DFT results

2H-WSe2:S (P63/mmc, [S] = 6.7×10²⁰ cm⁻³, 2.08% of Se sites), bulk layered crystal, periodic array of neutral dopants, at the undoped r2SCAN+rVV10 lattice, no spin-orbit coupling | TASK on r²SCAN+rVV10 geometries (remark: not checked against measurements) | theoretical undoped host band gap 1.395 eV | theoretical Eg between filled and empty bands (doped supercell, sampled k-points) 1.393 eV
a shorted capacitor of tetragonal (P42/nmc) HfO2 (100) between N-ended TiN(111) electrodes, 8 cation planes thick, clamped to the polar phase's lattice, pseudocubic indices, fourfold axis in the plane along the polar phase's long axis, rock-salt TiN strained to fit the film, abrupt single-domain model | LDA on r²SCAN+rVV10 geometries (remark: not checked against measurements; an electrode reconstructed) | magnitude of the out-of-plane electric field in the film 0.3 MV/cm
CH3CHCH(a) → CH3CCH(a) + H(a) on the Si-terminated (110) face of Mo5Si3 | harmonic transition-state theory on rev-vdW-DF2 (remark: this method missed its lab check on barriers) | base-10 logarithm of the forward reaction rate constant in s⁻¹ at 200 °C 7.5 | base-10 logarithm of the forward reaction rate constant in s⁻¹ at 300 °C 8.4 | base-10 logarithm of the forward reaction rate constant in s⁻¹ at 400 °C 9.0 | log10 of the backward rate constant in site⁻¹ s⁻¹ at 300 °C and unit coverages 4.3
2H-WS2 (P63/mmc, No. 194), Ta-on-W substitution next to a W vacancy defect, 2H polytype, at the measured lattice, charge -1, atom: Ta with 6 S at 2.40 to 2.46 Å and 1 W at 3.05 Å, part of the defect | HSE06 ΔSCF on r²SCAN geometries (remark: such values missed their lab check, which had only other elements; the frozen core may make Ta's shifts 10 to 20% too large) | Ta 4f BE shift referenced to the tantalum-on-tungsten defect with charge -1 0.38 eV
Bi impurity at the bcc-Mo Σ11(332)[1-10] STGB, one solute atom per 0.93 nm² | DFT (r2SCAN) (remark: only its sign was checked against measurements) | Rice-Wang embrittlement energy per solute atom, signed negative for embrittlers and positive for cohesion enhancers, solute at its lowest-energy site on either fracture surface -3.27 eV | areal change in separation energy caused by the solute, for the most favorable site on either fracture surface -0.56 J/m²
ordered Mg0.125Zn0.875Se (F-43m, No. 216), Ni-on-Mg substitution, an ordered alloy | r²SCAN with HSE06 band edges (remark: this method missed its lab check) | highest stable charge q 1 e | lowest thermodynamically stable charge state -1 e
pristine Ru(0001), band of the bend of CH bonded to two C and Ru (the 2nd highest in wavenumber of 6 such; one mode per cell) at the reacting site after the step RuCp2 → C10H9Ru* + H* (RuCp2 dissociates at a C-H bond of a ring), 1.0 nm² cell | rev-vdW-DF2 (remark: such values missed their lab check in r2SCAN+rVV10; the product may have lower forms) | harmonic wavenumber 1235 cm^-1
Ga vacancy near the interface of Al2O3 on the Ga-terminated surface of GaAs(001), 0.1 Å into the GaAs from interface 1, the upper cation-terminated (001) face of GaAs against Al2O3, at a site bonded to 2 As + 3 O | HISS (remark: one site in one model; a metastable level in HSE06; includes a wider rearrangement of the stack; not converged with the cell's size; the same calculation in HSE06 missed its lab check) | thermodynamic charge transition level ε(0/-1) referenced to the GaAs valence band maximum 0.29 eV | thermodynamic charge transition level ε(-1/-2) referenced to the GaAs valence band maximum 0.92 eV | thermodynamic charge transition level ε(-2/-3) referenced to the GaAs valence band maximum 0.71 eV
Si-I, Sb substitutional next to a Si self-interstitial, net spin 0 μB at charge +1 and 1 μB at charge 0, in a metastable form at charge +1 and 0 | hybrid DFT (HSE06) (remark: such values missed their lab check) | relaxation energy in charge state +1, from the equilibrium geometry of charge state 0 0.07 eV | Huang–Rhys factor S for relaxation in charge state +1 from the geometry of charge state 0 3.4 | effective phonon energy at charge +1, +1/0 configuration coordinate 20 meV | relaxation energy in charge state 0, from the equilibrium geometry of charge state +1 0.06 eV | Huang–Rhys factor S for relaxation in charge state 0 from the geometry of charge state +1 3.2 | effective phonon energy at charge 0, +1/0 configuration coordinate 20 meV
gas-phase reaction Nb(CH3O)2Cl3 + CH3OH → Nb(CH3O)3Cl2 + HCl | PBE0-D3(BJ)//ωB97X-D3(BJ) (remark: the same calculation in ωB97M-V missed its lab check on activation energies; the saddle lies below the separated products) | H(TS) − H(separated reactants) at 298 K on the singlet (S = 0) surface -2.3 kJ mol⁻¹
Mo diffusion along the Σ11 (113)[1-10] symmetric tilt grain boundary in fcc Ir | RPBE (remark: the same calculation in r2SCAN missed its lab check) | energy of the segregated solute minus that at its most stable site in bulk Ir -0.04 eV
gallium interstitial in amorphous Zn2SiO4, mean over cells' lowest sites | DD-PBE0 on r²SCAN geometries (remark: not checked against measurements; a learned potential made the glass; a charge between them is left out, as it didn't stay on the guest) | ε(+3/+1) − Ev 3.58 eV
α-Al2O3 (R-3c), La on Al's site next to a vacancy of O, net spin 1 μB at charge +3 and 0 μB at charge +2 | HISS (remark: such values missed their lab check) | relaxation energy in charge state +3, from the equilibrium geometry of charge state +2 1.58 eV | Huang–Rhys factor S for relaxation in charge state +3 from the geometry of charge state +2 24 | effective phonon energy at charge +3, +3/+2 configuration coordinate 58 meV | relaxation energy in charge state +2, from the equilibrium geometry of charge state +3 1.75 eV | Huang–Rhys factor S for relaxation in charge state +2 from the geometry of charge state +3 25 | effective phonon energy at charge +2, +3/+2 configuration coordinate 64 meV
non-crystalline In–Ga–Zn oxide with [In]:[Ga]:[Zn] = 1:3:6, Zn atom (neighbours O at 1.93, 1.95, 2.02, 2.25 and 2.32 Å; nearest metal Ga at 2.99 Å; 5.19 Å from the defect) at an O vacancy holding one H (charge 0; as H on metal; the missing O was bonded to 2 Ga and 2 Zn; nearest metals Ga at 1.8 Å, Ga at 2.1 Å, Zn at 2.5 Å, Zn at 2.9 Å and Zn at 2.9 Å) | DFT (r2SCAN) (remark: a learned potential made the glass; this form is never the stable one in HSE06) | integrated s spin density within the atom's PAW sphere 0.004 electrons | p component of the local spin magnetization in the PAW sphere 0.002 electrons | spin-up minus spin-down d occupation in the atom's PAW sphere 0.002 electrons
Al1 Ir1 (Pm-3m, No. 221), W randomly substituted for Ir, 6.1 per 100 lattice sites, or 12% of the Ir sites, atoms at rest, averaged over directions | PBEsol + Kubo-Greenwood (remark: spin-orbit coupling, which is left out, would probably raise it) | residual electrical resistivity 82.4 uOhm cm | ρ_res/c (c = defect concentration) 13 μΩ cm per % of sites
SiMe2(NMe2)2 adsorbed on chlorinated monoclinic HfO2(-111), with 2.3 terminal Cl and 6.9 bridging Cl per nm², coverage 0.76 per nm², intact | r²SCAN+rVV10 (remark: not checked against measurements) | E_slab+ads − E_slab − E_ads,free -0.54 eV